According to r²SCAN with spin–orbit coupling, conduction electrons in Ba₂TeSe [No. 166] has a highest power factor over relaxation time (300 K) of 10 ×10¹⁰ W/(m K² s), a highest power factor over relaxation time (600 K) of 29 ×10¹⁰ W/(m K² s) and a highest power factor over relaxation time (900 K) of 52 ×10¹⁰ W/(m K² s).
At the r²SCAN with spin–orbit coupling level, conduction electrons in Cs₂S₂ [No. 71] shows a highest power factor over relaxation time (300 K) of 6.7 ×10¹⁰ W/(m K² s), a highest power factor over relaxation time (600 K) of 18 ×10¹⁰ W/(m K² s) and a highest power factor over relaxation time (900 K) of 28 ×10¹⁰ W/(m K² s).
According to HSE06 with spin–orbit coupling, conduction electrons in AlSiP [No. 160] has a highest power factor over relaxation time (300 K) of 27 ×10¹⁰ W/(m K² s), a highest power factor over relaxation time (600 K) of 65 ×10¹⁰ W/(m K² s) and a highest power factor over relaxation time (900 K) of 98 ×10¹⁰ W/(m K² s).
At the r²SCAN with spin–orbit coupling level, holes in Ba3AlSb3 [Cmce] (remark: The undoped crystal's own electrons and holes change the coefficient by 10 μV/K or more up to 10¹⁸ per cm³ at 600 K and up to 10¹⁹ at 900 K, and the second set's often at heavier doping and lower temperature too. Those values hang on the gap, and on giving electrons and holes the same relaxation time. r2SCAN usually makes a gap too narrow. HSE06 gives these bands a gap of 0.80 eV) shows a highest power factor over relaxation time (300 K) of 9.4 ×10¹⁰ W/(m K² s), a highest power factor over relaxation time (600 K) of 19 ×10¹⁰ W/(m K² s) and a highest power factor over relaxation time (900 K) of 23 ×10¹⁰ W/(m K² s).
At the HSE06 with spin–orbit coupling level, holes in SrSb2 [P21/m] shows a highest power factor over relaxation time (300 K) of 5.7 ×10¹⁰ W/(m K² s), a highest power factor over relaxation time (600 K) of 17 ×10¹⁰ W/(m K² s) and a highest power factor over relaxation time (900 K) of 27 ×10¹⁰ W/(m K² s).
At the r²SCAN with spin–orbit coupling level, p-type carriers in WO₂Cl₂ [No. 26] shows a highest power factor over relaxation time (300 K) of 26 ×10¹⁰ W/(m K² s), a highest power factor over relaxation time (600 K) of 37 ×10¹⁰ W/(m K² s) and a highest power factor over relaxation time (900 K) of 38 ×10¹⁰ W/(m K² s).
At the r²SCAN with spin–orbit coupling level, p-type carriers in Na₃BiO₃ [No. 217] (remark: The holes are so heavy that they may hop rather than move in bands, which the calculation assumes) shows a highest power factor over relaxation time (300 K) of 9.4 ×10¹⁰ W/(m K² s), a highest power factor over relaxation time (600 K) of 9.2 ×10¹⁰ W/(m K² s) and a highest power factor over relaxation time (900 K) of 7.8 ×10¹⁰ W/(m K² s).
At the r²SCAN with spin–orbit coupling level, holes in Rb6AlSb3 [P21/m] (remark: The undoped crystal's own electrons and holes change the coefficient by 10 μV/K or more up to 10¹⁸ per cm³ at 600 K and up to 10¹⁹ at 900 K, and the second set's often at heavier doping and lower temperature too. Those values, of which some even have their sign reversed, hang on the gap, and on giving electrons and holes the same relaxation time. r2SCAN usually makes a gap too narrow. HSE06 gives these bands a gap of 0.89 eV) shows a highest power factor over relaxation time (300 K) of 4.1 ×10¹⁰ W/(m K² s), a highest power factor over relaxation time (600 K) of 6.1 ×10¹⁰ W/(m K² s) and a highest power factor over relaxation time (900 K) of 6.3 ×10¹⁰ W/(m K² s).
At the r²SCAN with spin–orbit coupling level, electrons in Pr2O2Se [P-3m1] shows a highest power factor over relaxation time (300 K) of 6.5 ×10¹⁰ W/(m K² s), a highest power factor over relaxation time (600 K) of 17 ×10¹⁰ W/(m K² s) and a highest power factor over relaxation time (900 K) of 30 ×10¹⁰ W/(m K² s).
At the r²SCAN with spin–orbit coupling level, p-type carriers in Ba₃Sc₂WO₉ [No. 164] shows a highest power factor over relaxation time (300 K) of 26 ×10¹⁰ W/(m K² s), a highest power factor over relaxation time (600 K) of 45 ×10¹⁰ W/(m K² s) and a highest power factor over relaxation time (900 K) of 53 ×10¹⁰ W/(m K² s).
At the r²SCAN with spin–orbit coupling level, p-type carriers in orthorhombic Bi₂WO₆ [No. 29] shows a highest power factor over relaxation time (300 K) of 8.5 ×10¹⁰ W/(m K² s), a highest power factor over relaxation time (600 K) of 16 ×10¹⁰ W/(m K² s) and a highest power factor over relaxation time (900 K) of 19 ×10¹⁰ W/(m K² s).
According to r²SCAN with spin–orbit coupling, conduction electrons in Ba₂Mg(BO₃)₂ [No. 166] has a highest power factor over relaxation time (300 K) of 14 ×10¹⁰ W/(m K² s), a highest power factor over relaxation time (600 K) of 32 ×10¹⁰ W/(m K² s) and a highest power factor over relaxation time (900 K) of 64 ×10¹⁰ W/(m K² s).
At the HSE06 with spin–orbit coupling level, conduction electrons in CaMg₂F₆ [No. 12] shows a highest power factor over relaxation time (300 K) of 3.2 ×10¹⁰ W/(m K² s), a highest power factor over relaxation time (600 K) of 8.9 ×10¹⁰ W/(m K² s) and a highest power factor over relaxation time (900 K) of 16 ×10¹⁰ W/(m K² s).
According to r²SCAN with spin–orbit coupling, conduction electrons in Cu₂SnS₃ [No. 36] (remark: The undoped crystal's own electrons and holes change the coefficient by 10 μV/K or more up to 10¹⁸ per cm³ at 300 K, up to 10¹⁹ at 600 K and up to 10²⁰ at 900 K, and the second set's often at heavier doping and lower temperature too. Those values hang on the gap, and on giving electrons and holes the same relaxation time. r2SCAN usually makes a gap too narrow. HSE06 gives these bands a gap of 0.70 eV) has a highest power factor over relaxation time (300 K) of 4.0 ×10¹⁰ W/(m K² s), a highest power factor over relaxation time (600 K) of 14 ×10¹⁰ W/(m K² s) and a highest power factor over relaxation time (900 K) of 22 ×10¹⁰ W/(m K² s).
At the r²SCAN with spin–orbit coupling level, conduction electrons in Ta₄Ir₅Sb₅ [No. 82] (remark: The undoped crystal's own electrons and holes change the coefficient by 10 μV/K or more up to 10¹⁸ per cm³ at 900 K, and the second set's often at heavier doping and lower temperature too. Those values hang on the gap, and on giving electrons and holes the same relaxation time. HSE06 gives these bands a gap of 1.53 eV) shows a highest power factor over relaxation time (300 K) of 8.4 ×10¹⁰ W/(m K² s), a highest power factor over relaxation time (600 K) of 19 ×10¹⁰ W/(m K² s) and a highest power factor over relaxation time (900 K) of 25 ×10¹⁰ W/(m K² s).
According to r²SCAN with spin–orbit coupling, p-type carriers in TbN [No. 225] (remark: The undoped crystal's own electrons and holes change the coefficient by 10 μV/K or more up to 10¹⁹ per cm³ at 600 K and up to 10²⁰ at 900 K, and the second set's often at heavier doping and lower temperature too. Those values, of which some even have their sign reversed, hang on the gap, and on giving electrons and holes the same relaxation time. r2SCAN usually makes a gap too narrow. In the DFT code and without spin-orbit coupling, HSE06 gives these bands a gap of 0.79 eV) has a highest power factor over relaxation time (with a coefficient of at least 100 microvolt per K, 300 K) of 8.7 ×10¹⁰ W/(m K² s).